Simulation summary

Crystal & Symmetry & Case & Theory & Remark & Result & expt. \\
\hline
BiCaCu & P63mc & Sb on the Bi site, 1 in 8 & PBEsol & - & energy of substitution -0.47 eV & - \\
CsGaSe2 & C2/c & - & r2SCAN+SOC & doubtful: it includes the strain energy of another functional's geometry & formation energy from the elements -1.16 eV per atom & - \\
Al3In2N8Sc3 & R3m & Cd on the In site (site 2 of 2), 25% Cd & r2SCAN+D3(BJ) & doubtful & calculated widest DOS gap near the Fermi level E_F 0.406 eV & - \\
EuMg2Sb2 & P-3m1 & La on the Eu site, 1 in 6 & PBEsol & - & energy of substitution 0.21 eV & - \\
Al3AsB2P4 & Cm & (010) surface plane, 3.6 Å film & LDA & - & ionisation energy 5.71 eV & - \\
MoSi7C8 & P3m1 & Ge substituting for Si (site 3 of 7), 4.76% Ge & HSE06 & doubtful: the cells may differ in a second way, such as a distortion that only some of them made, so their differences needn't come from the stated change & N(E) within ~0.4 eV of E_F 0.076 states/eV per atom & - \\
Al3PtTi2 & Cmmm & (100) surface plane, 9.5 Å film & rMS-RPBEl & doubtful: it includes the strain energy of another functional's geometry & surface formation energy 1.95 J/m^2 & - \\
BrF2GeTl & P21/m & 2D form, 2 layers & rVV10 & doubtful: differences from other cells or methods may come from unequal k-meshes, smearings or other settings & cleavage energy 0.38 J/m^2 & - \\
CuVO3 & Im-3 & - & mBEEF & doubtful: it includes the strain energy of another functional's geometry & formation energy from the elements -1.80 eV per atom & - \\
AgCu2 & Cm & neutral Cu-on-Ag antisite (site 1 of 3), 36-atom cell & SCAN+rVV10 & - & N(E) within ~0.4 eV of E_F 0.289 states/eV per atom & - \\
AsGe2Mg2Sb3 & C2 & - & r2SCAN & - & atomic volume 29.6 A^3/atom & - \\
Hf3Se9TeV2 & P3m1 & Ga on the vanadium site (next to 6 Se), 1 in 6 & HSE06+D3(BJ) & - & M_tot per cell 5.024 μB; max. atomic spin moment m_s 1.790 μB & - \\
Au2RhY & I4/mmm & - & LDA & - & bulk elastic modulus 166 GPa & - \\
HfSe2TaTe2 & Cm & - & rVV10 & without LO-TO splitting & highest optical phonon frequency at Γ 212 cm^-1 & - \\
NiO3Se & Pnma & (100) surface plane, 11.7 Å film & BEEF-vdW & not the ground state & ionisation energy 6.91 eV & - \\
Au2Si3Y2 & P21/m & neutral Au on the Si site (3-fold site), 28-atom cell, from the pure elements & r2SCAN+SOC & doubtful: it includes the strain energy of another functional's geometry & ΔE_f -0.60 eV & - \\
CoFe3MnNi & P4mm & (110) surface plane, 3.5 Å film & HSE06 & - & workfunction 4.43 eV & - \\
Al8Cu3Ru & Pm-3m & neutral Ru on the Al site, 24-atom cell & r2SCAN & - & mean radial shift ⟨Δr⟩ of the defect's first neighbours (negative if inward) -0.025 Å; maximum host-atom displacement Δr_max 0.123 Å & - \\
TiTaNb6 & Amm2 & neutral H interstitial, 32-atom cell & r2SCAN+SOC & - & N(E) within ~0.4 eV of E_F 1.303 states/eV per atom & - \\
Bi2S4Sr3Te2 & R-3m & K on the Sr site (site 2 of 2), 1 in 9 & PBEsol & doubtful: the moment doesn't fit the electron count, so bands are partly filled on this k-mesh & M_tot per cell 0.503 μB; max. atomic spin moment m_s 0.148 μB & - \\
CrPt3 & P63/mmc & - & TM & - & magnetic moment per atom 0.64 μ_B/atom & CrPt3 (Cu3Au type, Pm-3m): saturation moment per atom 0.545 μB (0 K, ordered state) \\
BaCa3Pd & P63/mmc & (10-10) surface plane, 14.1 Å film & r2SCAN+SOC & - & workfunction 2.49 eV & - \\
Ca2RaSb2 & P-3m1 & - & PET-MAD-S 1.6 (machine-learned potential) & - & atomic volume 40.8 A^3/atom & - \\
Mg2NaP2Rb & P4mm & Sr on the Rb site, 1 in 8 & PET-OMat-S (machine-learned potential) & - & energy of substitution -0.68 eV & - \\